{"compound": "lone tungsten adatom on W(100)", "method": "r²SCAN+rVV10", "remark": "probably depends on the cell's size; the slab's magnetism may be an artefact", "adatom–W bond length (shortest) at the most stable site [Å]": 2.55, "adatom height at the lowest-energy site, relative to the outermost atom of the clean surface [Å]": 1.42, "Bader charge at the most stable site [e]": -0.41, "magnitude of the adatom's Hirshfeld magnetic moment (spin only) at the lowest-energy site [μ_B]": 0.01}